Calculated properties

crystal  system  functional  remark  result
Nb<sub>2</sub>O<sub>5</sub> (amorphous)  reaction Nb-O + H2 → Nb-H + H-O of one molecule with one Nb-O bond, at one 3.99 Å bond picked for a low transition state, with the attacked Nb bonded to 6 O, and the leaving O to 2 Nb at angles of 55° and 167° to the bond  transition-state theory on r2SCAN+rVV10  not checked against measurements; a learned potential made the glass; other bonds change too; the search is unsure in glasses with a metal; reducing the cations instead may be far more favourable; the attacked bond doesn't fully break; no tunnelling or back reaction  log10 of the first-order rate constant in s⁻¹ at 400 °C for a molecule adjacent to the bond 7.9; log10 of the first-order rate constant in s⁻¹ at 900 °C for a molecule adjacent to the bond 9.8
outward migration of hydrogen at the Si/Ti-terminated (210) surface of TiSi  axes b < c < a, 1.0 H atoms/nm², from its most stable site 2.15 to 4.3 Å deep to that up to 2.15 Å deep, no tunneling  BEEF-vdW + harmonic transition-state theory on rescaled rev-vdW-DF2 geometries and vibrations  not checked against measurements  rate constant at 200 °C expressed as log₁₀(k/s⁻¹) 5.8; rate constant at 300 °C expressed as log₁₀(k/s⁻¹) 7.1; rate constant at 400 °C expressed as log₁₀(k/s⁻¹) 8.0